Calculated properties

Task: estimate the GGA-PBEsol result for the Zn interstitial in GaN (neutral).
Answer: shortest Zn–N interatomic distance 1.99 Å, bond-stretching force constant k between Zn and its nearest N neighbor 7.4 eV/Å², distance from Zn to each of its 2nd to 3rd closest N neighbors 2.16 Å, Zn–N stretching force constant for the 2nd to 3rd nearest N atoms 2.6 eV/Å², shortest Zn–Ga interatomic distance 2.20 Å and bond-stretching force constant k between Zn and its nearest Ga neighbor 12.3 eV/Å²

Q: What does rev-vdW-DF2 give for the band of the Si-O stretch of OH bonded to Hf and Si (one mode per cell) at the reacting site after the step O-HfCl3* + NH3 → O-HfCl2(NH2)* + HCl (earlier: HfCl4 binds at O-H and loses Cl as HCl) on hydroxylated (101) face of α-cristobalite SiO2 with 4.9 OH nm⁻² present as single silanols (1.6 nm² cell) (remark: the product may have lower forms)?
A: The d_avg of the bonds involved in the stretching mode is 1.684 Å.

Q: What does r2SCAN+rVV10 give for the short-circuited TiN(111)/Pca2_1-ZrO2(001)/TiN(111) heterostructure with each electrode terminated by its Ti plane (8 cation planes thick, rock-salt TiN strained to fit the film, abrupt single-domain model, polarization counted from cubic fluorite, with 1/2 O added and 1/2 H added for each outermost cation at its top interface, polarized away from the top interface, planes counted from the interface that the polarization points away from) (remark: not checked against measurements)?
A: The plane-resolved DOS at E = EF in cation plane no. 1 is 0.049 per eV per cation, the plane-resolved DOS at E = EF in cation plane no. 2 is 0.0058 per eV per cation, the plane-resolved DOS at E = EF in cation plane no. 3 is 0.00083 per eV per cation, the plane-resolved DOS at E = EF in cation plane no. 4 is 0.0014 per eV per cation, the plane-resolved DOS at E = EF in cation plane no. 5 is 0.0064 per eV per cation and the plane-resolved DOS at E = EF in cation plane no. 6 is 0.065 per eV per cation.

Task: estimate the LAK on r2SCAN geometries result for an O atom (bonded to 1 In and 2 Ga; 2.97 Å from the defect) at an O vacancy holding two H (charge +2; as one H on metal and a hydroxyl; the missing O was bonded to 2 Ga and 1 Zn; nearest metals Ga at 1.9 Å, Ga at 2.2 Å, Zn at 2.6 Å, Ga at 3.0 Å and Ga at 3.6 Å) in amorphous phase of In-Ga-Zn-O with 1:4:1 cation stoichiometry (remark: such values missed their lab check; a learned potential made the glass).
Answer: C_Q(¹⁷O) 5.11 MHz

Task: estimate the RPBE//rev-vdW-DF2 result for the reaction Al(N(CH3)2)3* + Ti(CH3)Cl3* → Al(N(CH3)2)3Cl* + Ti(CH3)Cl2* on Al-terminated Al3Ti(110).
Answer: Ea relative to separately adsorbed reactants 1.35 eV

Task: estimate the RPBE//rev-vdW-DF2 result for the reaction Sc(MeCp)3(g) + SiH3N(CH3)2(g) → ScSi(s) + 3 cyclo[C(CH2)CHCHCHCH](g) + CH3NCH2(g) + 7/2 H2(g) (remark: this method missed its lab check, putting depositions too far uphill).
Answer: ZPE-uncorrected reaction energy (electronic energies only) 5.65 eV, Gibbs free energy of reaction at 200 °C and 1 bar partial pressure of each gas 1.34 eV, Gibbs free energy of reaction at 300 °C and 1 bar partial pressure of each gas 0.60 eV and Gibbs free energy of reaction at 400 °C and 1 bar partial pressure of each gas -0.15 eV

Q: What does r²SCAN give for an O atom (bonded to 2 In, 1 Ga and 1 Zn; to 1 In and 3 Zn without the defect; 2.76 Å from the defect) at an O vacancy with one H 3.5 Å away (charge -1; as H on metal; the missing O was bonded to 1 In and 3 Zn; the metals nearest to the vacant site are In at 1.6 Å, In at 1.8 Å, Zn at 2.0 Å, Zn at 3.6 Å and In at 3.9 Å) in melt-quenched amorphous InGaZnO4 (quench rate 270 K/ps) (remark: such values missed their lab check; a learned potential made the glass; metals trap two of the electrons, and in HSE06 such forms are almost never as stable as charge +1; includes a lasting rearrangement of the glass)?
A: The C_Q(¹⁷O) is 3.11 MHz and the quadrupole asymmetry parameter η is 0.29.

Q: What does ωB97M-V/SMD//B3LYP-D4 give for the aqueous cleavage of the Si-N bond of Si(NH2)2F-NH2 (a cluster model of silicon nitride) by water (helped by H3PO4) (3 further explicit waters, etchant at 1 mol/L, associative path) (remark: this method missed its lab check; another of the molecules may react from a side branch more easily; ωB97M-V's Si-N barriers are far below those from measured etch rates)?
A: The Gibbs energy of activation at 25 °C taken as the largest increase from the reactants or any preceding minimum is 48.7 kJ/mol and the per-bond log10 TST rate (rate in s⁻¹) for 1 M etchant at T = 25 °C is 4.3.

Q: What does RPBE give for an individual Pt atom on the (0001) surface of Zn (remark: the same calculation in r2SCAN+rVV10 missed its lab check on metal adatoms; the adatom is metastable, as it's lower once it enters or rearranges the surface)?
A: The Eb of the adatom relative to the free atom (negative = bound) is -4.147 eV.

Task: estimate the PBE0-D3(BJ)/SMD//B3LYP-D4 result for the aqueous cleavage of the Si-N bond of SiF3-NHBH2 (a cluster model of SiBN) by water (helped by H3PO4) (3 further explicit waters, etchant at 1 mol/L, associative path) (remark: this method missed its lab check).
Answer: fourth transition-state free energy with respect to infinitely separated reactants (silicon–nitrogen bond cleavage, 25 °C) 29.1 kJ/mol and relative Gibbs energy of the post-reaction complex (25 °C, separated reactants as zero) -26.2 kJ/mol

Task: estimate the harmonic transition-state theory on RPBE//rev-vdW-DF2 result for SiH3CH3(ads) → SiH2CH3(ads) + H(ads) on Mo3Si(110) (Si termination, Cl precoverage 8.9 nm⁻²) (1.35 nm² cell) (remark: the layer rearranges into a higher form than its reference, and a lower one may exist; only an estimate, as no saddle converged).
Answer: log₁₀ of the forward rate constant kf (s⁻¹) at 200 °C -10.9, log₁₀ of the forward rate constant kf (s⁻¹) at 300 °C -7.2, log₁₀ of the forward rate constant kf (s⁻¹) at 400 °C -4.6, log10 kb (s⁻¹ per site, unit coverages) at 300 °C 9.5 and base-10 logarithm of the reaction probability per incident gas molecule at 300 °C, if not blocked by the layer -22.7

Q: What does TASK on r2SCAN geometries give for Zn2SnO4 (P4122) with 6.25% of the Zn sites occupied by Ga (1.5×10²¹ cm⁻³) (periodic array of neutral dopants, site beside 6 O, at the undoped r2SCAN lattice, site symmetry 2, no spin-orbit coupling) (remark: the same calculation in HSE06 missed its lab check; another form is close in energy, and other methods may prefer it)?
A: The optical effective mass along the c axis (undoped host, rigid bands, same electron concentration) is 0.482 m₀ and the m*_opt ⊥ c (undoped host, rigid bands, same n) is 0.489 m₀.

Task: estimate the HSE06 + one-dimensional multiphonon theory result for an Al interstitial in α-Al2O3 (net spin 0 μB at charge -1 and 1 μB at charge -2, in a metastable form at charge -1) (remark: a lower electronic state was found; from an extrapolated curve; other routes probably dominate; such values missed their lab check badly, and real capture can be far faster).
Answer: direct multiphonon electron capture cross-section at 300 K, charge state -1 3.2e-24 cm², direct multiphonon electron capture cross-section at 450 K, charge state -1 9.3e-23 cm², Cn (300 K, direct multiphonon capture, defect charge q = -1 before capture) 6.1e-17 cm³/s and Eσ for electron capture near 300 K, initial charge state q = -1 0.23 eV

Task: estimate the HSE06-D3//r2SCAN+rVV10 result for Ru(EtCp)2 adsorbed on bare Ge(100), with buckled dimers (p(2×2)) (coverage 0.78 per nm², intact) (remark: the same calculation in r2SCAN+rVV10 missed its lab check; partly dissociated, with a bond stretched by over 18%).
Answer: E_ads (negative for stable adsorption) -1.38 eV

Q: What does RPBE on rescaled r2SCAN geometries give for a free-standing (001) slab, 1.75 nm thick, of Ni2Si (#62) (30 atomic layers, both faces Ni-terminated and cut 0.64 Å above the next Si layer, 300 K, current along [010]) (remark: not checked against measurements)?
A: The ballistic-limit G/W (chemical potential shift Δμ = -0.2 eV) is 10.0 G₀/nm, the ballistic-limit G/W (chemical potential shift Δμ = -0.1 eV) is 11.7 G₀/nm, the ballistic-limit G/W (chemical potential shift Δμ = +0.1 eV) is 13.2 G₀/nm and the ballistic-limit G/W (chemical potential shift Δμ = +0.2 eV) is 15.4 G₀/nm.

Q: What does HSE06 on r2SCAN geometries give for Ni interstitial in a-AlN (charge +1, Fermi level at mid-gap, mean over cells' lowest sites) (remark: not checked against measurements; a learned potential made the glass)?
A: The E_sol (ref. free Ni atom) is -2.86 eV.

Task: estimate the DLPNO-CCSD(T)/CBS//B3LYP-D4 plus ωB97M-V/SMD solvation result for the aqueous hydrolysis of the silicon model compound SiH2(SiH3)-SiH3 at the Si-Si bond (4 further explicit waters, in pure water, direct path with no adduct) (remark: this method missed its lab check).
Answer: Gibbs energy of activation at 25 °C taken as the largest increase from the reactants or any preceding minimum 148.8 kJ/mol and log₁₀(k_TST/s⁻¹) per bond (pure H₂O, 25 °C) -13.3

Task: estimate the harmonic transition-state theory on optB88-vdW//rev-vdW-DF2 result for (CH3)2NNH2* decomposition to CH3N(CH2)NH2* and H* on the (110) face of molybdenum carrying 2.3 acetylacetonate groups per square nanometer (1.75 nm² cell, acac: acetylacetonate) (remark: the same calculation in rev-vdW-DF2 missed its lab check on clean surfaces' barriers; the layer has a lower arrangement that the search missed; may be too fast, as any rise to the separated fragments isn't counted).
Answer: log₁₀ of the forward rate constant kf (s⁻¹) at 200 °C 8.2, log₁₀ of the forward rate constant kf (s⁻¹) at 300 °C 9.1 and log₁₀ of the forward rate constant kf (s⁻¹) at 400 °C 9.6

Task: estimate the r²SCAN result for B trapped at a vacancy of Hf in HfC (Fm-3m) (B next to 4 C, host C displaced off the lattice sites, including the vacancy's formation, B taken from B2H6 with release of H2, removed Hf referred to the pure element) (remark: not checked against measurements).
Answer: dissolution energy neglecting zero-point vibrations 7.32 eV and zero-point-corrected energy of solution ΔE_sol 6.98 eV

Q: What does RPBE+D4 give for H diffusion along the coincidence interface of Ru(0001) with two sheets of graphene (matched at 13:16 surface cells, rotated by 13.9°, graphene strained by -1% and -1%) (remark: the same calculation in r2SCAN missed its lab check; an idealized interface; its electronic state is unsure; its dispersion energy is unsure)?
A: The E_seg relative to the most stable bulk Ru site (negative = bound) is -0.32 eV.

Task: estimate the RPBE//rev-vdW-DF2 result for the decomposition of surface-bound CH3CH2OH to surface-bound CH2CH2OH and H on Ru(0001) with 11.8 coadsorbed F atoms per nm² (1.02 nm² cell) (remark: the barrier may be too high, as the path starts above the reactants' lowest state).
Answer: forward activation barrier from the adsorbed reactant 2.36 eV, Ea of the reverse step, with the products adsorbed apart as the reference 0.18 eV and difference in gas-referenced transition-state energy between the covered and clean surfaces (covered − clean) 0.94 eV

Q: What does HSE06 on r2SCAN geometries give for a Ga atom (bonded to 4 O at 1.81 to 1.86 Å) (the highest in coupling of 3 such) in amorphous Ga-Zn-O with Ga:Zn = 5:1 (defect-free, quenched sample 8) (remark: such values missed their lab check; a learned potential made the glass)?
A: The C_Q(⁷¹Ga) is 10.9 MHz.

Q: What does r2SCAN with HSE06 band edges give for substitutional Rh on the Zr site in ZrHfO4 (#4) (an ordered alloy, in the growth that favours it most, with chemical potentials relative to the elements of -0.32 eV for Rh and -8.68 eV for Zr) (remark: an unsure finite-size correction; not checked against measurements)?
A: The formation energy at the VBM for charge state -5 is 20.74 eV.

Task: estimate the ωB97M-V/SMD//B3LYP-D4 result for Si-O bond cleavage in Si(OH)F2-OH by H2F3⁻ in aqueous solution (3 further explicit waters, etchant at 1 mol/L, associative path) (remark: this method missed its lab check; the change with temperature is unreliable).
Answer: Gibbs energy of activation at 80 °C taken as the largest increase from the reactants or any preceding minimum 38.3 kJ/mol and per-bond log10 TST rate (rate in s⁻¹) for 1 M etchant at T = 80 °C 7.2